Simulation summary

| Formula | System | Functional | Remark | Result |
|---|---|---|---|---|
| In2O3 with an amorphous structure | In atom (bonded to 5 O at 2.05 to 2.23 Å), sample 7, generated by quenching, no defect introduced | HSE06 on r2SCAN geometries | such values missed their lab check, which had only other elements; a learned potential made the glass | quadrupole coupling C_Q of ¹¹⁵In 318 MHz |
| non-crystalline In-Zn oxide of metal composition In:Zn = 5:1 | In atom (bonded to 6 O at 2.14 to 2.26 Å), sample 7, generated by quenching, no defect introduced | HSE06 on r2SCAN geometries | such values missed their lab check, which had only other elements; a learned potential made the glass | quadrupole coupling C_Q of ¹¹⁵In 104 MHz |
| non-crystalline In-Ga oxide of metal composition In:Ga = 3:1 | In atom (bonded to 5 O; 2.55 Å from the defect) at interstitial H (charge +1; as a hydroxyl; nearest metals In at 2.4 Å, In at 2.6 Å, In at 2.6 Å, In at 2.8 Å and In at 2.9 Å) | r²SCAN | such values missed their lab check, which had only other elements; a learned potential made the glass | quadrupole coupling C_Q of ¹¹⁵In -197 MHz; field-gradient asymmetry η 0.47 |
| non-crystalline In-Zn oxide of metal composition In:Zn = 2:1 | In atom (bonded to 6 O at 2.10 to 2.26 Å), sample 5, generated by quenching, no defect introduced | HSE06 on r2SCAN geometries | such values missed their lab check, which had only other elements; a learned potential made the glass | quadrupole coupling C_Q of ¹¹⁵In -184 MHz |
| non-crystalline In-Zn oxide of metal composition In:Zn = 1:2 | In atom (neighbours O at 2.08, 2.12, 2.14 and 2.18 Å; H at 1.87 Å; nearest metal In at 3.10 Å; 1.87 Å from the defect) at an O vacancy holding two H (charge +2; as one H on metal and a hydroxyl; the missing O was bonded to 2 In and 2 Zn; nearest metals In at 2.1 Å, Zn at 2.1 Å, Zn at 2.4 Å, In at 2.8 Å and Zn at 3.0 Å) | HSE06 on r2SCAN geometries | such values missed their lab check, which had only other elements; a learned potential made the glass | quadrupole coupling C_Q of ¹¹⁵In 278 MHz; field-gradient asymmetry η 0.23 |
| amorphous 2:3:1 indium-gallium-zinc oxide | In atom (bonded to 5 O; to 6 O without the defect; 3.63 Å from the defect) at interstitial H (charge -1; as H on metal; nearest metals In at 1.8 Å, In at 2.1 Å, Ga at 2.7 Å, Ga at 2.8 Å and In at 3.2 Å) | HSE06 on r2SCAN geometries | such values missed their lab check, which had only other elements; a learned potential made the glass; the structure isn't a minimum in HSE06; usually not the lowest form at this charge; includes a lasting rearrangement of the glass | quadrupole coupling C_Q of ¹¹⁵In 211 MHz |
| amorphous In-Zn oxide (In:Zn = 1:1) | In atom (bonded to 5 O at 2.04 to 2.32 Å), defect-free, quenched sample 5 | HSE06 on r2SCAN geometries | such values missed their lab check, which had only other elements; a learned potential made the glass | quadrupole coupling C_Q of ¹¹⁵In -289 MHz |
| amorphous In-Ga-Zn oxide (In:Ga:Zn = 4:1:1) | In atom (bonded to 5 O and 1 H; to 5 O without the defect; 1.99 Å from the defect) at an O vacancy with one H 3.5 Å away (charge -1; as H on metal; the missing O was bonded to 2 In and 1 Ga; the metals nearest to the vacant site are In at 1.7 Å, In at 1.8 Å, In at 2.1 Å, In at 3.0 Å and In at 3.6 Å) | LAK on r2SCAN geometries | such values missed their lab check, which had only other elements; a learned potential made the glass; it may ionize in a larger cell; metals trap two of the electrons, and in HSE06 such forms are almost never as stable as charge +1 | quadrupole coupling C_Q of ¹¹⁵In -138 MHz |